| Crystal | Space group | Theory | Result |
|---|---|---|---|
| Th2Ta2O9 | C2221 | r2SCAN | hole effective mass along the b axis 1.7 m0; hole effective mass along the c axis 4.5 m0; hole effective mass along [100] 8.1 m0 |
| SrLa2Pt2 | P4/mbm, No. 127 | r2SCAN | width of the energy range where the principal components of Re ε differ in sign 0.00 eV; average interband ε₂ between 800 and 2500 nm 37 |
| Na2PmYTe4 | P2/m, No. 10 | r2SCAN+rVV10 | Bader partial charge averaged over Na sites 0.86 e; Bader partial charge averaged over Pm sites 1.77 e; Bader partial charge averaged over Y sites 1.88 e; Bader partial charge averaged over Te sites -1.34 e |
| Y2Rh5B2Sb | P4/mbm, No. 127 | r2SCAN | real part of the dielectric constant at a wavelength of 633 nm 6.2; imaginary part of the dielectric function at 633 nm 17 |
| TiVW | Imma, No. 74 | r2SCAN | mean Bader atomic volume of titanium 11.3 Å3; mean Bader atomic volume of vanadium 13.3 Å3; mean Bader atomic volume of tungsten 22.9 Å3 |
| MnIr2Pt | P4/mmm, No. 123 | r2SCAN | Mn spin moment magnitude (with SOC) 3.68 Bohr magnetons |
| Ti3Rh4In | R-3m, No. 166 | r2SCAN | N(EF) 0.64 per eV per atom |
| Zr2Ni3Al5 | Cmc2_1, No. 36 | r2SCAN | heat of formation -0.6 eV atom⁻¹ |
| Sc4RhZn2In | R-3m, No. 166 | r2SCAN | principal EFG component Vzz at the Rh site 5.86 ×10²¹ V/m²; EFG asymmetry parameter η at the Rh site 0.00; principal EFG component Vzz at the Zn site 0.72 ×10²¹ V/m²; EFG asymmetry parameter η at the Zn site 0.00; magnitude of e²qQ/h at the Zn site 2.13 MHz; maximum zinc nuclear quadrupole resonance (NQR) frequency 0.639 MHz |
| CsSmGeSe4 | P2_12_12_1, No. 19 | r2SCAN+rVV10 | principal EFG component Vzz at the Cs site 6.12 ×10²¹ V/m²; EFG asymmetry parameter η at the Cs site 0.27; magnitude of e²qQ/h at the Cs site 0.507 MHz; maximum cesium nuclear quadrupole resonance (NQR) frequency 0.108 MHz; principal EFG component Vzz at the Ge site -2.21 ×10²¹ V/m²; EFG asymmetry parameter η at the Ge site 0.83 |
| Nb5Ru6In | P2/m, No. 10 | r2SCAN | (ρλ)_max (worst transport axis) 23.4 ×10⁻¹⁶ Ω m² |
| cubic ZrPt3 | - | r2SCAN | 4d-projected local density of states at the Fermi level per eV per zirconium atom 0.22; 5d-projected local density of states at the Fermi level per eV per platinum atom 0.031 |
| Tl2WO4 | P-3m1, No. 164 | r2SCAN | calculated bandgap energy 3.6 eV |
| Ni7Sb3 | C2/m | r2SCAN | N(EF) 0.64 per eV per atom |
| Sr2CaMg6 | P6/mmm, No. 191 | r2SCAN | (ρλ)_max (worst transport axis) 21.1 ×10⁻¹⁶ Ω m² |
| Th2CmO6 | P-3m1, No. 164 | r2SCAN | nearest-neighbour distance d(Cm–O) 2.35 Å; Th–O nearest-neighbor distance 2.41 Å |
| YZnGa | P63/mmc | r2SCAN | ωp 3.80 eV; root-mean-square Fermi velocity 5.47 ×10⁵ m/s; ρ·λ 21.2 ×10⁻¹⁶ Ω m²; smallest intraband plasma frequency 2.55 eV; maximum Drude plasma frequency 4.29 eV; figure of merit ρλ along the optimal transport axis 17.9 ×10⁻¹⁶ Ω m² |
| Yb3TlN | Pm-3m, No. 221 | r2SCAN | number of 6p electrons per thallium atom in filled states 2.2; centre of gravity of the occupied Tl 6p states with respect to the Fermi energy -1.11 eV; number of 2p electrons per nitrogen atom in filled states 4.1; centre of gravity of the occupied N 2p states with respect to the Fermi energy -2.96 eV |
| Sr2CaCu | Cmcm | r2SCAN | magnitude of e²qQ/h at the Ca site 1.15 MHz; maximum calcium nuclear quadrupole resonance (NQR) frequency 0.247 MHz; principal EFG component Vzz at the Cu site -2.75 ×10²¹ V/m²; EFG asymmetry parameter η at the Cu site 0.64; magnitude of e²qQ/h at the Cu site 14.6 MHz; maximum copper nuclear quadrupole resonance (NQR) frequency 7.80 MHz |
| C4H8F4O2Te | C2/c | r2SCAN+rVV10 | mean Bader atomic volume of carbon 7.4 Å3; mean Bader atomic volume of hydrogen 6.2 Å3; mean Bader atomic volume of oxygen 11.8 Å3; mean Bader atomic volume of tellurium 14.1 Å3; mean Bader atomic volume of fluorine 14.9 Å3 |
| Ti2GaAl3 | Cmmm | r2SCAN | (ρλ)_max (worst transport axis) 25.3 ×10⁻¹⁶ Ω m² |
| Rb2LaPmSe4 | P2/m, No. 10 | r2SCAN+rVV10 | heat of formation -2.1 eV atom⁻¹ |
| C14H14N2O4 | P-1 | r2SCAN+rVV10 | me* 5.40 m0 |
| L10 VPt | - | r2SCAN | heat of formation -0.6 eV atom⁻¹ |